Formula & System & Functional & Remark & Isotropic C$\bar{1}$3 hyperfine coupling of the atom with the most spin at charge state -1 [MHz] \\
\hline
complex of added fluorine and a trivalent carbon center (back-bonded to three Si) near the interface in SiO$_2$-covered 4H-SiC(11$\bar{2}$0) & 0.9 Å into the 4H-SiC from interface 2 & hybrid DFT (HSE06) & one site in one model; the passivant doesn't stay bonded at the defect; the defect moves or rebonds away from this site; its depth differs with its charge; this method missed its lab check & 51.0 \\